First-principles data

We ran r2SCAN+rVV10 on BuPO3H2 adsorbed on W(110), with half a layer of O in threefold hollows (2×1) (non-dissociative adsorption, θ = 0.59 nm⁻²) and found that its shortest bond from adsorbate O to surface W is 2.18 Å, its shortest hydrogen bond (O-H···O, from the adsorbate's H to the acceptor) is 1.75 Å, its largest change in P-O bond length on adsorption is 0.072 Å, its largest change in O-H bond length on adsorption is 0.035 Å and its largest change in P-C bond length on adsorption is -0.015 Å.